Compound  Symmetry  Case  Theory  Remark  Result
Sc2Zn5Hg  Amm2  -  WC  -  density of electronic states g(E) within roughly 0.2 eV on either side of the Fermi level 0.494 states/eV per atom
AgO₆Ta₂  P1̄  on the lattice of V2AgO6  DFT-LDA  doubtful: a missing or small moment may come from starting with too little spin, or none  density of electronic states g(E) within roughly 0.2 eV on either side of the Fermi level 0.462 states/eV per atom
AlIn₂MnSr  P4/mmm  -  DFT (PBEsol)  not the ground state; doubtful  density of electronic states g(E) within roughly 0.2 eV on either side of the Fermi level 0.349 states/eV per atom; G_VRH 28.85 GPa; VRH-averaged elastic modulus E 75.71 GPa; elastic stiffness constant C11 197.9 GPa; elastic stiffness constant C12 4.53 GPa; elastic stiffness constant C13 8.87 GPa
GaNi₂Ti  P4/mmm  -  HSE06 hybrid DFT  -  density of electronic states g(E) within roughly 0.2 eV on either side of the Fermi level 0.509 states/eV per atom; mean carrier speed at the Fermi energy 3.861 10⁵ m/s
Al₄Cu₂Ru  Cmmm  -  r2SCAN meta-GGA  -  density of electronic states g(E) within roughly 0.2 eV on either side of the Fermi level 0.266 states/eV per atom; G_VRH 86.06 GPa; VRH-averaged elastic modulus E 214.9 GPa; Voigt-Reuss-Hill Poisson ratio ν_VRH 0.249; longitudinal wave speed cL in a polycrystal 6.791 km/s; polycrystalline shear wave velocity 3.928 km/s
Pd4Mn5  Immm  -  HLE17  not the ground state  density of electronic states g(E) within roughly 0.2 eV on either side of the Fermi level 0.531 states/eV per atom; spin polarization near the Fermi level -56.18 %; largest local magnetic moment (spin contribution) 4.207 μB
CoFeSi  P6₃/mmc  -  WC  -  density of electronic states g(E) within roughly 0.2 eV on either side of the Fermi level 1.057 states/eV per atom; spin polarization near the Fermi level -37.34 %; largest local magnetic moment (spin contribution) 1.727 μB
ordered W₀.₅Mo₀.₅IrNi₂  Amm2  -  MGGAC  -  density of electronic states g(E) within roughly 0.2 eV on either side of the Fermi level 0.793 states/eV per atom
Ag₅Li₃  P4/mmm  -1% biaxial strain in the (110) plane  HSE06 hybrid DFT  -  density of electronic states g(E) within roughly 0.2 eV on either side of the Fermi level 0.279 states/eV per atom
Pt  R3̄m  -2% biaxial strain in the (0001) plane  DFT (PBEsol)  -  density of electronic states g(E) within roughly 0.2 eV on either side of the Fermi level 1.596 states/eV per atom; mean carrier speed at the Fermi energy 4.132 10⁵ m/s; strain energy per atom 17.25 meV per atom; half-trace of the in-plane stress tensor (compression negative) -10.22 GPa
Rh5NiCu4  P3m1  -  r2SCAN meta-GGA  -  density of electronic states g(E) within roughly 0.2 eV on either side of the Fermi level 1.293 states/eV per atom
MoNi₈V  P4/m  -  HSEsol  -  density of electronic states g(E) within roughly 0.2 eV on either side of the Fermi level 0.567 states/eV per atom
Al₂Ga₃N₄P  R3m  at 3 GPa  r2SCAN meta-GGA  -  density of electronic states g(E) within roughly 0.2 eV on either side of the Fermi level 0.065 states/eV per atom
FeNi₄Pd  C2/m  -  r2SCAN meta-GGA  -  density of electronic states g(E) within roughly 0.2 eV on either side of the Fermi level 0.726 states/eV per atom; spin polarization near the Fermi level -62.65 %; largest local magnetic moment (spin contribution) 3.145 μB
Ge₂Nb₂TaV  Immm  on the lattice of Zr2TaVGe2  optB88-vdW  -  density of electronic states g(E) within roughly 0.2 eV on either side of the Fermi level 0.708 states/eV per atom
Co₂InNi₂Pd  P3m1  -  WC  -  density of electronic states g(E) within roughly 0.2 eV on either side of the Fermi level 0.971 states/eV per atom; spin polarization near the Fermi level -51.83 %; largest local magnetic moment (spin contribution) 1.849 μB